{"compound": "PbMgSSe", "space_group": "P-6m2", "system": "biaxially strained by -0.8% in the (0001) plane", "method": "PBEsol", "energy relative to the unstrained cell [meV/atom]": 1.041, "mean in-plane stress, positive in tension [GPa]": -0.875}
{"compound": "CdAt2", "space_group": "R-3m", "method": "DD-r²SCANH", "calculated band gap [eV]": 2.7}
{"compound": "Zn2PbO3", "space_group": "Immm", "method": "r2SCAN", "calculated band gap [eV]": 2.0}
{"compound": "MgAg2C2O6", "space_group": "R-3", "method": "r2SCAN", "calculated smallest direct gap [eV]": 2.146}
{"compound": "Li6SrF8", "space_group": "R-3", "method": "HSE06", "calculated band gap [eV]": 9.8}
{"compound": "FeCo3Ge", "space_group": "Cmcm", "method": "r2SCAN", "longest distance from Ge to its first shell of neighbours [Å]": 2.469}
{"compound": "Cu2Rh5Mn", "space_group": "I4/mmm", "method": "PBEsol+DMFT", "largest lasting moment of a d shell in the paramagnet [μB]": 3.239, "largest instantaneous moment of a d shell [μB]": 3.521}
{"compound": "BiTh", "space_group": "R-3m", "system": "+2% strain applied along the [0001] axis", "method": "LDA", "calculated band gap [eV]": 0.0}